Computed values

Within r2SCAN+U, a Mn<sub>4</sub>Ta<sub>2</sub>O<sub>9</sub>(10-10) slab (P-3c1, No. 165) is found to have a γ<sub>surf</sub> of 1.01 J m-2.